Calculated properties

At the r2SCAN ΔSCF on r2SCAN+rVV10 geometries level, a Si atom (bonded to 2 H and 2 N) of intact adsorbed SiH2(NMe2)2 on O-covered Ir(111) (0.25 ML, fcc sites, 2×2) (coverage 0.98 per nm²) (remark: not checked against measurements; at best metastable, as a reacted form is lower) shows a core-level Si 2p3/2 binding-energy shift (relative to Si bonded to 2 H and 2 N in gaseous SiH2(NMe2)2, after adding the adsorbate-free surface's work function) of 0.28 eV, an initial-state part of the Si 2p3/2 shift (relative to Si bonded to 2 H and 2 N in gaseous SiH2(NMe2)2, after adding the adsorbate-free surface's work function) of 2.59 eV and a final-state (screening) part of the Si 2p3/2 shift (relative to Si bonded to 2 H and 2 N in gaseous SiH2(NMe2)2, after adding the adsorbate-free surface's work function) of -2.31 eV.